DFT results

Task: estimate the HSE06 hybrid DFT result for F on O's site next to interstitial H in ZrSiO4 (I41/amd) (charge +1, spin 1/2, about C1 symmetry, nucleus: F with 1 Si at 1.66 Å and 2 Zr at 2.35 to 2.54 Å, part of the defect, 2.35 Å from the atom with the most spin) (remark: this charge is never the stable one; in a test radical the isotropic part was over 25% off the all-electron value).
Answer: Fermi contact hyperfine constant for ¹⁹F -4.26 MHz and anisotropic hf coupling A_aniso of ¹⁹F (A∥ = A_iso + 2A_aniso) 12.3 MHz

Q: What does HSE06 hybrid DFT give for Al incorporated on the Si sublattice paired with F in an interstitial position in 4H-CSi (P6_3mc) (4H polytype, charge -1, spin 1/2, on the hexagonal site of Si, about C1 symmetry, nucleus: F with 1 Al at 1.77 Å and 1 Si at 1.83 Å, part of the defect, 2.21 Å from the atom with the most spin) (remark: this charge is never the stable one; in a test radical the isotropic part was over 25% off the all-electron value)?
A: The Fermi contact hyperfine constant for ¹⁹F is 194 MHz and the anisotropic hf coupling A_aniso of ¹⁹F (A∥ = A_iso + 2A_aniso) is 126 MHz.

Q: What does PBEsol on HSE06 geometries give for Cd incorporated on the Ga sublattice paired with F in an interstitial position in GaN (charge -1, spin 1/2, about C1 symmetry, nucleus: F with 3 Ga at 1.99 to 2.17 Å, 1 N at 2.24 Å and 1 Cd at 2.37 Å, part of the defect, 2.24 Å from the atom with the most spin) (remark: in a test radical the isotropic part was over 25% off the all-electron value)?
A: The Fermi contact hyperfine constant for ¹⁹F is 48.4 MHz and the anisotropic hf coupling A_aniso of ¹⁹F (A∥ = A_iso + 2A_aniso) is 101 MHz.

Q: What does HSE06 hybrid DFT give for Al incorporated on the Sn sublattice paired with F incorporated on the O sublattice in rutile O2Sn (P4_2/mnm) (charge +1, spin 1/2, about Cs symmetry, nucleus: F with 2 Sn at 2.18 to 2.19 Å and 1 Al at 2.21 Å, part of the defect, 2.98 Å from the atom with the most spin) (remark: in a test radical the isotropic part was over 25% off the all-electron value)?
A: The Fermi contact hyperfine constant for ¹⁹F is -6.40 MHz and the anisotropic hf coupling A_aniso of ¹⁹F (A∥ = A_iso + 2A_aniso) is 1.48 MHz.

Q: What does PBEsol on HSE06 geometries give for F incorporated on the O sublattice paired with a Mg vacancy defect in MgO (charge 0, spin 1/2, about C4v symmetry, nucleus: F with 5 Mg at 2.07 to 2.18 Å, part of the defect, 4.31 Å from the atom with the most spin) (remark: HSE06, which gave the structure, may spread the hole too far; in a test radical the isotropic part was over 25% off the all-electron value)?
A: The Fermi contact hyperfine constant for ¹⁹F is 2.28 MHz and the anisotropic hf coupling A_aniso of ¹⁹F (A∥ = A_iso + 2A_aniso) is 0.72 MHz.